First-principles data

Task: estimate the revPBE+D3 result for hexagonal Rb3Sb [P63/mmc] (-4.5% uniaxial strain along [1-100], other dimensions held).
Answer: energy relative to the unstrained cell 5.927 meV/atom and uniaxial stress, positive in tension -0.886 GPa